Calculations on LaW2Al4 in I4/mmm with PBEsol yield an elastic stiffness constant C33 of 319.2 GPa, an elastic stiffness constant C44 of 65.08 GPa, an isotropic Poisson ratio (VRH) of 0.254, an aggregate compressional wave velocity V_P of 5.532 km/s, a polycrystalline transverse sound velocity of 3.177 km/s and an elastic Debye temperature θ_D of 403.1 K.
Calculations on Cd₅HgS₆ in P31m with r2SCAN yield an E_f of -0.73 eV/atom.
With PBEsol, we obtain for In₂Ga₂AlP₅ in I4̄m2 (remark: without LO-TO splitting) a maximum zone-center phonon frequency (no LO-TO splitting) of 431 cm-1.
With r2SCAN, we obtain for Hf₂Ti₂N₃ in Imm2 a ρ of 9.695 g/cm^3, a mean distance to the closest neighbouring atom of 2.124 Å, a lattice parameter along the a axis of 4.281 Å, a unit-cell parameter b of 4.473 Å, a unit cell dimension c of 8.850 Å and an average Ti-site bond length (first coordination sphere) of 2.167 Å.
Calculations on Cu₂InScSe₃S in P1 with HSE06 yield a lowest q = 0 optical phonon frequency ν_opt (minus sign if imaginary) of 57.39 cm-1.
With PET-OMat-S (machine-learned potential), we obtain for In₂GaPSb₂ in P4̄m2 an E_f of -0.13 eV/atom.
Calculations on CsK₂RbAu₂P₂ in Pm (-1% biaxial strain in the (001) plane) with DD-RSH-CAM yield a calculated direct band gap of 1.925 eV.
Calculations on PtS in P4₂/m (-0.75% biaxial strain in the (001) plane) with r2SCAN yield a total energy per atom referenced to zero strain of 1.594 meV/atom and a direction-averaged in-plane stress σ_ip (positive for tension) of -1.991 GPa.
With rVV10, we obtain for TiNbSe4 in P2/m (-2% biaxial strain in the (001) plane) a cell volume per atom of 22.0 Å³ per atom.
Calculations on Sc2PdAu in P4/mmm with r2SCAN yield a basal-plane ρλ of 8.719 10⁻¹⁶ Ω m² and a ρλ figure of merit for c-axis transport of 8.248 10⁻¹⁶ Ω m².
With rVV10, we obtain for CdHgC₄N₄S₄ in I4̄ (remark: doubtful: it includes the strain energy of another functional's geometry) an E_f of 0.08 eV/atom.
With r2SCAN, we obtain for Pb₆SSe₅ in C2/m a lowest q = 0 optical phonon frequency ν_opt (minus sign if imaginary) of 13.60 cm-1.